* In7Sb3Te6 (C2): hybrid DFT (HSE06) magnetic moment per atom 0.00 Bohr magnetons per atom
* Tl2NiMnO6 (R3): r²SCAN+U magnetic moment per atom 0.50 Bohr magnetons per atom
* NdBN3H3 (P63/m): r²SCAN+rVV10 (remark: 4f moments left out) magnetic moment per atom 0.00 Bohr magnetons per atom
* CdTeSe (P213): DFT (r2SCAN) magnetic moment per atom 0.00 Bohr magnetons per atom